{"formula": "hydroxylated monoclinic ZrO2(-111), with 4.5 bridging OH per nm²", "case": "surface Zr atom (bonded to 6 O; 1.8 Å below the adsorbate-free surface's top heavy atom) beside reacted XeF2 (split into Xe (with no bond to the surface) and 2 × F (on Zr)), coverage 0.75 per nm²", "xc": "PBEsol ΔSCF on r2SCAN+rVV10 geometries", "remark": "its lab check passed, but had no case like this; other products may be lower; less sure for a transition metal in a compound", "Zr 3d5/2 binding energy shift relative to the substrate peak [eV]": -0.01}